Ni(iPr-amd)2(ads) → Ni(CH$_3$CH(CH$_2$)NC(CH$_3$)NCH(CH$_3$)CH$_3$)(iPr-amd)(ads) + H(ads) on C$_2$H$_5$-precovered (3.0 per nm²) Al/Ni-terminated NiAl(110), 1.64 nm² cell, iPr-amd: N,N'-diisopropylacetamidinate; optB88-vdW//rev-vdW-DF2 (remark: the same calculation in rev-vdW-DF2 missed its lab check on clean surfaces' barriers; the surface itself rearranges; any barrier to entering the layer is left out); TS energy vs. gas-phase reactant: -0.30 eV
reaction Ru(EtCp)2* → Ru(cyclo[C(CHCH3)CHCHCHCH])(EtCp)* + H* on Al-terminated RuAl(100) precovered with 1.9 CH3CH(CH2)CH3 per nm², 1.61 nm² of surface per periodic cell; r²SCAN+rVV10//rev-vdW-DF2 (remark: the same calculation in rev-vdW-DF2 missed its lab check on clean surfaces' barriers; any barrier to entering the layer is left out); TS energy vs. gas-phase reactant: 0.11 eV
elementary step Ir(hfac)(CO)$_2$* → Ir(CF$_3$C(O)CC(CF$_3$)O)(CO)$_2$* + H* on NH-precovered Ir(211) (7.7 NH/nm²), 1.82 nm² cell, hfac: hexafluoroacetylacetonate; r²SCAN+rVV10//rev-vdW-DF2 (remark: the same calculation in rev-vdW-DF2 missed its lab check on clean surfaces' barriers; the barrier may be far too high, as the path may not begin at the reactant's lowest pose); TS energy vs. gas-phase reactant: -0.83 eV
surface reaction SiHCl$_3$_ad → SiHCl$_2$_ad + Cl_ad on Si-terminated TaSi$_2$(10-12) in the presence of 7.9 coadsorbed Br per nm², 1.53 nm² of surface per periodic cell; RPBE//rev-vdW-DF2 (remark: the layer has a lower arrangement that the search missed; the surface itself rearranges; the layer rearranges into a higher form than its reference, and a lower one may exist; may include a further rebuilding of the surface; only an estimate, as no saddle converged); TS energy vs. gas-phase reactant: 3.76 eV
reaction Rh(cod)(Cp)* → Rh(cod)* + (Cp)* on Rh(111) precovered with 7.6 O per nm², 1.57 nm² cell, cod: 1,5-cyclooctadiene; RPBE//rev-vdW-DF2 (remark: the layer has a lower arrangement that the search missed; the search may have missed a lower arrangement of the layer; the path may rise further; any barrier to entering the layer is left out; only an estimate, as no saddle converged); TS energy vs. gas-phase reactant: 1.10 eV
reaction MoH2Cp2* → MoHCp2* + H* on Mo(110) precovered with 10.3 CO per nm², 1.75 nm² of surface per periodic cell; r²SCAN+rVV10//rev-vdW-DF2 (remark: the same calculation in rev-vdW-DF2 missed its lab check on clean surfaces' barriers; any barrier to entering the layer is left out); TS energy vs. gas-phase reactant: -1.90 eV
the reaction MoBr4* → MoBr3* + Br* on Si-terminated tetragonal MoSi2(112) precovered with 4.0 N(CH3)2 per nm², 1.24 nm² cell; r²SCAN+rVV10//rev-vdW-DF2 (remark: the same calculation in rev-vdW-DF2 missed its lab check on clean surfaces' barriers; the surface itself rearranges; the layer rearranges into a higher form than its reference, and a lower one may exist; the path may rise further; only an estimate, as no saddle converged); TS energy vs. gas-phase reactant: 0.30 eV
reaction Ti(CH3CH(CH3)O)4* → Ti(CH3CH(CH3)O)3(CH3C(CH3)O)* + H* on Si-terminated C54-TiSi2(111) precovered with 13.2 H per nm², 1.82 nm² of surface per periodic cell; RPBE//rev-vdW-DF2 (remark: the layer has a lower arrangement that the search missed; the surface itself rearranges; the layer rearranges into a higher form than its reference, and a lower one may exist; the search may have missed a lower arrangement of the layer; may include a further rebuilding of the surface); TS energy vs. gas-phase reactant: 2.62 eV; change in apparent activation energy relative to the clean surface, both measured from the gas phase: 0.67 eV
SiFI3* → SiI3* + F* on Si-terminated HfSi(210) (b < c < a); r²SCAN+rVV10//rev-vdW-DF2 (remark: the same calculation in rev-vdW-DF2 missed its lab check; it probably has a faster way to split); TS energy vs. gas-phase reactant: -1.15 eV
elementary step SiH$_3$CH$_3$* → SiH$_2$CH$_3$* + H* on CoSi$_2$(111) (Si termination) with 1,4-diisopropyl-1,4-diazabutadiene pre-adsorbed at 0.7 per nm², 1.49 nm² cell, iPr-dad: 1,4-diisopropyl-1,4-diazabutadiene; optB88-vdW//rev-vdW-DF2 (remark: the same calculation in rev-vdW-DF2 missed its lab check on clean surfaces' barriers; any barrier to entering the layer is left out; DFT didn't follow the whole path; an earlier saddle may be higher); TS energy vs. gas-phase reactant: -0.23 eV
elementary step Cu(hfac)(cod)* → Cu(cyclo[CH$_2$CH$_2$CHCHCH$_2$CHCHCH])(hfac)* + H* on θ-CuAl$_2$(001) (Al termination) precovered with 1.6 CH$_3$CH(CH$_2$)CH$_3$/nm², 1.83 nm² cell, cod: 1,5-cyclooctadiene, hfac: hexafluoroacetylacetonate; rev-vdW-DF2 (remark: this method missed its lab check on clean surfaces' barriers; the layer has a lower arrangement that the search missed); TS energy vs. gas-phase reactant: -1.97 eV
reaction N2H4* → 2 NH2* on Ru(10-15) precovered with 0.6 cymene per nm², 1.69 nm² cell, cymene: p-cymene; RPBE//rev-vdW-DF2 (remark: the search may have missed a lower arrangement of the layer; any barrier to entering the layer is left out); TS energy vs. gas-phase reactant: -0.53 eV
reaction Si$_3$H$_8$* → SiH$_3$SiH$_2$* + SiH$_3$* on the Co/Si termination of CoSi(100) precovered by CH$_2$CHCH$_2$ at 3.4 per nm², 1.17 nm² of surface per periodic cell; r²SCAN+rVV10//rev-vdW-DF2 (remark: the same calculation in rev-vdW-DF2 missed its lab check on clean surfaces' barriers; the barrier may be far too high, as the path may not begin at the reactant's lowest pose; the layer rearranges into a higher form than its reference, and a lower one may exist; a lower path, on which other bonds change too, may exist; the slab's lower magnetic state isn't used); TS energy vs. gas-phase reactant: 0.45 eV; change in apparent activation energy relative to the clean surface, both measured from the gas phase: 3.97 eV
the reaction HI* → H* + I* on Ni-terminated δ-Ni2Si(100) (axes b < a < c) precovered with 6.7 I per nm², 1.05 nm² cell; optB88-vdW//rev-vdW-DF2 (remark: the same calculation in rev-vdW-DF2 missed its lab check on clean surfaces' barriers; the barrier may be too high, as the path starts above the reactants' lowest state; any barrier to entering the layer is left out; the saddle is mainly another motion than the bond's breaking); TS energy vs. gas-phase reactant: -0.34 eV
reaction ScCp2Cl* → Sc(cyclo[CCHCHCHCH])CpCl* + H* on Al/Sc-terminated Al3Sc(111) precovered with 2.5 (Cp) per nm², 2.03 nm² of surface per periodic cell; r²SCAN+rVV10//rev-vdW-DF2 (remark: the same calculation in rev-vdW-DF2 missed its lab check on clean surfaces' barriers; the surface itself rearranges; any barrier to entering the layer is left out); TS energy vs. gas-phase reactant: 0.19 eV
decomposition of SiH$_2$I$_2$* to SiHI$_2$* + H* over Ni/Si-terminated NiSi(111) in the presence of preadsorbed atomic iodine (5.2 atoms/nm²), 1.16 nm² of surface per periodic cell; optB88-vdW//rev-vdW-DF2 (remark: the same calculation in rev-vdW-DF2 missed its lab check on clean surfaces' barriers; the layer rearranges into a higher form than its reference, and a lower one may exist); TS energy vs. gas-phase reactant: 0.34 eV